Crystal & System & Method & Remark & 0 K thermochemical limit for the reaction [eV] \\
\hline
neutral loss of SiH$_{3}$ on electron ionization of gaseous Ir(SiH$_{3}$)(CO)$_{2}$ (products: Ir(CO)$_{2}$⁺ + SiH$_{3}$ + 2 e⁻) & - & PBE0-D3(BJ)//ωB97X-D3(BJ) & not checked against measurements; a ground state's spin is unsure & 11.26 \\
the gas-phase dissociative ionization e⁻ + c-C4H2F6 → C4H2F5 (SMILES F[C]1CC(F)(F)C1(F)F) + F⁺ + 2 e⁻ & parent molecule: 1,1,2,2,3,3-hexafluorocyclobutane & ωB97M-V//ωB97X-D3(BJ) & - & 22.51 \\
gas-phase reaction e + IrH → Ir⁺ + H + 2e & - & PBE0-D3(BJ)//ωB97X-D3(BJ) & not checked against measurements; includes a large, rough spin-orbit shift; a ground state's spin is unsure & 11.82 \\
the gas-phase dissociative ionization e⁻ + AcOMe → CH3CO + OCH3⁺ (rearranged) + 2 e⁻ & parent molecule: methyl acetate & r2SCAN-D4//ωB97X-D3(BJ) & - & 11.46 \\
gas-phase dissociative ionization e⁻ + Se(SiMe3)F → Se(SiMe3) + F⁺ + 2 e⁻ & - & r2SCAN-D4//ωB97X-D3(BJ) & not checked against measurements & 20.83 \\
the gas-phase dissociative electron attachment e⁻ + Ru(acac)(cod) → Ru(cod)⁻ + acac & acac: acetylacetonato, cod: 1,5-cyclooctadiene & B2GP-PLYP-D3(BJ)//ωB97X-D3(BJ) & not checked against measurements & 4.07 \\
electron-attachment-induced cleavage of vapor-phase CF$_{2}$ClBr into neutral CF$_{2}$Cl and the atomic bromine anion & - & PBE0-D3(BJ)//ωB97X-D3(BJ) & not checked against measurements & -0.58 \\
the gas-phase dissociative ionization e⁻ + WF4(OH) → WF3(OH)⁺ + F + 2 e⁻ & - & B2GP-PLYP-D3(BJ)//ωB97X-D3(BJ) & not checked against measurements & 13.08 \\